Computed values

Q: What does r²SCAN give for Au6Ag2Pt (C2/m, #12)?
A: The mean Bader charge (Pt) is -0.17 e, the mean Bader charge (Ag) is 0.29 e and the mean Bader charge (Au) is -0.07 e.

Task: estimate the r²SCAN result for ordered Ta2.5Nb0.5Sn (P-4m2, #115).
Answer: mean Bader charge (Ta) 0.28 e, mean Bader charge (Nb) 0.40 e and mean Bader charge (Sn) -0.90 e

Task: estimate the r²SCAN result for ordered Ba0.5Ca0.5MoO4 (I-4m2, #119).
Answer: mean Bader charge (Ba) 1.66 e, mean Bader charge (Ca) 1.71 e, mean Bader charge (Mo) 2.69 e and mean Bader charge (O) -1.09 e

Q: What does r²SCAN give for FeTi5Sb3 (P63/mcm, #193)?
A: The mean Bader charge (Ti) is 1.07 e, the mean Bader charge (Fe) is -0.83 e and the mean Bader charge (Sb) is -1.51 e.

Task: estimate the r²SCAN result for Ni15MnSb4 (P4/mmm, #123).
Answer: mean Bader charge (Mn) 0.70 e, mean Bader charge (Ni) -0.13 e and mean Bader charge (Sb) 0.31 e

Task: estimate the r²SCAN result for WOsLiO6 (P42nm, #102).
Answer: mean Bader charge (Li) 0.91 e, mean Bader charge (Os) 2.46 e, mean Bader charge (W) 3.11 e and mean Bader charge (O) -1.08 e

Q: What does r²SCAN give for Co2BaGe2 (I4/mmm, #139)?
A: The mean Bader charge (Ba) is 1.28 e, the mean Bader charge (Co) is -0.09 e and the mean Bader charge (Ge) is -0.55 e.

Task: estimate the r²SCAN+rVV10 result for SnPu3Rb3Te8 (R-3m, #166).
Answer: mean Bader charge (Rb) 0.79 e, mean Bader charge (Pu) 1.62 e, mean Bader charge (Sn) 0.88 e and mean Bader charge (Te) -1.01 e